Simulation summary

Compound  Theory  Remark  Log10 of an upper bound on the high-pressure rate constant in s⁻¹ (200 °C)  Log10 of an upper bound on the high-pressure rate constant in s⁻¹ (300 °C)  Log10 of an upper bound on the high-pressure rate constant in s⁻¹ (400 °C)
the gas-phase reaction P(vinyl)Cl2 → PCl2 + vinyl  a collision-limit estimate on r2SCAN-D4//PBE0-D3(BJ)  not checked against measurements  -13.9  -8.1  -4.1
gas-phase reaction SbMe2(nPr) → SbMe2 + nPr  a collision-limit estimate on ωB97M(2)//PBE0-D3(BJ)  not checked against measurements  -7.5  -2.7  0.6